Calculated properties

At the r2SCAN ΔSCF level, an O atom (neighbours Ga at 1.96 Å (which has 4 O), Ga at 2.00 Å (4 O), Ga at 2.02 Å (5 O), In at 2.17 Å (5 O); 2.41 Å from the defect) at an O vacancy (charge +2; the missing O was bonded to 1 In, 2 Ga and 1 Zn; nearest metals In at 2.3 Å, Zn at 2.3 Å, Ga at 2.4 Å, Ga at 2.7 Å and Ga at 2.9 Å) in a-InGaZnO4 (remark: not checked against measurements; a learned potential made the glass; includes a lasting rearrangement of the glass; without the cell's charged background, about 0.2 eV higher per unit of positive charge) shows an O 1s XPS binding energy shift vs. the mean over O atoms in the defect-free film of 1.04 eV.